Formula & Space group & Case & Functional & Remark & Result \\
\hline
BiSeO & I4/mmm & As at the Se position (AsSe), site fraction 1/10 & MS0 & - & net magnetic moment of the simulation cell (spin only) 1 Bohr magnetons; largest atomic spin magnetic moment 0.194 Bohr magnetons \\
AuAsO$_{3}$ & C2/m & - & r2SCAN+rVV10 & doubtful: it includes the strain energy of another functional's geometry & enthalpy of formation -0.9 eV atom⁻¹ \\
ordered Mg$_{0.25}$Cd$_{0.25}$Zn$_{0.5}$Se & P3m1 & neutral Mg-on-Cd antisite defect (MgCd), 32 atoms per supercell, pure elements as reference & HSE06 & - & energy of formation -1.4 eV \\
Ru$_{5}$Ir$_{6}$Co & Immm & - & r2SCAN+rVV10 & - & total magnetic moment per atom 0.2 μB per atom \\